Simulation summary

## FeCuGa₂ in P4/mmm, tetragonal
PBEsol results
density of states within about 0.2 eV of the Fermi level: 0.556 states/eV per atom
mean Fermi velocity: 4.127 10⁵ m/s
spin polarisation near the Fermi level: -36.23 %
largest spin moment on one atom: 1.570 μB
magnetocrystalline anisotropy (positive for an easy axis): 0.058 meV/atom
magnetocrystalline anisotropy per volume (positive for an easy axis): 0.750 MJ/m³

## Mg₃La₃Pt₂Pd in P6̄2m, hexagonal, (0001) biaxial strain, ε = +1%
SCAN results
density of states within about 0.2 eV of the Fermi level: 0.737 states/eV per atom

## NdNb₂Al₄ in I4/mmm, tetragonal
HISS results
density of states within about 0.2 eV of the Fermi level: 0.538 states/eV per atom
spin polarisation near the Fermi level: -36.67 %
largest spin moment on one atom: 3.050 μB

## Ca2SnN2 in C2/m, on the lattice of Ca2FeN2
r²SCAN results
remark: doubtful: the average over energy may be far from the value at the Fermi level itself, and can even change the other way
density of states within about 0.2 eV of the Fermi level: 0.070 states/eV per atom

## PbSiGe₂ in Amm2, orthorhombic
r2SCAN+rVV10 results
density of states within about 0.2 eV of the Fermi level: 0.056 states/eV per atom

## 1T'-TaTe₂
r2SCAN+D3(BJ) results
density of states within about 0.2 eV of the Fermi level: 0.363 states/eV per atom

## Ag₂Cd₂InGa in Pm, monoclinic, (001) in-plane biaxial strain of +3.6%, no out-of-plane cell relaxation
r²SCAN results
density of states within about 0.2 eV of the Fermi level: 0.317 states/eV per atom
energy relative to the unstrained cell: 18.16 meV/atom
mean in-plane stress, positive in tension: 3.591 GPa

## BaHgPb in P6₃/mmc, hexagonal
PBEsol+D3(BJ) results
density of states within about 0.2 eV of the Fermi level: 0.194 states/eV per atom

## Sr2ZrTaO6 in Fm-3m, -1.5% uniaxial strain along [110]
OFR2 results
density of states within about 0.2 eV of the Fermi level: 0.196 states/eV per atom

## SbSO in I4/mmm, tetragonal
TM results
density of states within about 0.2 eV of the Fermi level: 0.102 states/eV per atom

## Re₅Ag₃ in Cmm2, orthorhombic
HSE06 results
density of states within about 0.2 eV of the Fermi level: 0.582 states/eV per atom

## NbWMo in C2/m, monoclinic, at 8 GPa
r²SCAN results
remark: doubtful: the average over energy may be far from the value at the Fermi level itself, and can even change the other way
density of states within about 0.2 eV of the Fermi level: 0.455 states/eV per atom

## AgCu₃Au₃In in P6̄m2, hexagonal, at 6 GPa
optPBE-vdW results
density of states within about 0.2 eV of the Fermi level: 0.225 states/eV per atom

## TlCuO₂ in P6₃/mmc, hexagonal, (0001) biaxial strain, ε = -1.5%
r²SCAN results
remark: doubtful: the average over energy may be far from the value at the Fermi level itself, and can even change the other way
density of states within about 0.2 eV of the Fermi level: 0.433 states/eV per atom

## Cr₂CuN in Pmmn, orthorhombic
r²SCAN results
density of states within about 0.2 eV of the Fermi level: 0.828 states/eV per atom

## Nb, (110) biaxial strain, ε = -1.6%
AM05 results
density of states within about 0.2 eV of the Fermi level: 1.550 states/eV per atom
mean Fermi velocity: 5.472 10⁵ m/s